First-principles data

With SevenNet-l3i5 (machine-learned potential), we obtain for a neutral vacancy on the In sublattice (VIn) in ordered Sc0.5In0.5N (R-3m, #166) (relative to the pure elements, supercell of 28 atoms) a formation energy of 1.9 eV. With PET-OMat-S+D3(BJ) (machine-learned potential), we obtain for a neutral vacancy on the Te sublattice (VTe) in Ga2S2Te (I4_1md, #109) (relative to the pure elements, supercell of 30 atoms) a formation energy of 2.1 eV. Calculations on neutral H in an interstitial position (H_{i}) in ordered TiS0.5Se1.5 (P3m1, #156) (relative to the pure elements, supercell of 24 atoms) with MACE-MPA-0 (machine-learned potential) (remark: doubtful: it includes the strain energy of another functional's geometry) yield a formation energy of 0.6 eV. With SevenNet-0 (machine-learned potential), we obtain for a neutral vacancy on the N sublattice (VN) (site 1 of 2) in ordered Sc0.5Al0.5N (Pna2_1, #33) (relative to the pure elements, supercell of 32 atoms) a formation energy of 4.5 eV. With PET-OMat-S (machine-learned potential), we obtain for a neutral P vacancy (site 4 of 4) in InGa5P6 (Cm) (36-atom cell, from the pure elements) a formation energy of 3.2 eV. Calculations on neutral C in an interstitial position (C_{i}) in HfWN2 (P-6m2, #187) (relative to the pure elements, supercell of 36 atoms) with PBE yield a formation energy of 3.9 eV. With r2SCAN, we obtain for a neutral Ge vacancy in Ti2SiGe (C2/m) (under +2.4% of biaxial strain in the (001) plane (on the ordered crystal's own axes), 36-atom cell, from the pure elements) a formation energy of 1.0 eV. Calculations on neutral Li in an interstitial position (Li_{i}) in Zn2SnGeO6 (R3, #146) (relative to the pure elements, supercell of 40 atoms) with SevenNet-l3i5 (machine-learned potential) yield a formation energy of -1.1 eV.